We ran PBEsol (partly with r2SCAN force constants) + T-matrix and Boltzmann transport on a Cu atom occupying a Sn lattice site (Cu(Sn)) in cassiterite (SnO2) (defect conc. 1E20/cm3, q = -1, 2 unpaired e⁻, directional avg., excl. free-carrier scattering) (remark: the same calculation in r2SCAN missed its lab check on dopants that give free carriers; the defect's scattering is probably a little low; leaves out scattering by the defect's spin or reorientation) and found that its lattice thermal conductivity at 200 K is 50.2 W/(m K), its lattice thermal conductivity at 400 K is 23.9 W/(m K) and its lattice thermal conductivity at 600 K is 15.6 W/(m K).
We ran HSE06 (partly with r2SCAN force constants) + T-matrix and Boltzmann transport on a Co atom occupying a Si lattice site (Co(Si)) in zincblende Ge0.5Si0.5 [F-43m] (ordered cell, neutral defect with 1 unpaired spin, defect density 1e20 cm⁻³) (remark: the same calculation in r2SCAN missed its lab check; leaves out scattering by the defect's spin or reorientation; rough, as its electronic state depends on the k-points; the real, disordered material conducts heat much less well) and found that its lattice thermal conductivity at 200 K is 40.7 W/(m K), its lattice thermal conductivity at 400 K is 26.5 W/(m K) and its lattice thermal conductivity at 600 K is 21.2 W/(m K).
We ran PBEsol (partly with r2SCAN force constants) + T-matrix and Boltzmann transport on Zn in an interstitial position (Zn(i)) in GaN (isotropic average, with 1e20 neutral defects per cm³) (remark: the same calculation in r2SCAN missed its lab check) and found that its lattice thermal conductivity at 200 K is 139 W/(m K), its lattice thermal conductivity at 400 K is 75.0 W/(m K) and its lattice thermal conductivity at 600 K is 54.3 W/(m K).
We ran PBEsol (partly with r2SCAN force constants) + T-matrix and Boltzmann transport on Al in an interstitial position (Al(i)) in MgO (1×10²⁰ cm⁻³ of defects in the +1 charge state, neglecting phonon-carrier scattering) (remark: the same calculation in r2SCAN missed its lab check on dopants that give free carriers; the defect's scattering is probably a little low) and found that its lattice thermal conductivity at 200 K is 40.4 W/(m K), its lattice thermal conductivity at 400 K is 24.4 W/(m K) and its lattice thermal conductivity at 600 K is 17.4 W/(m K).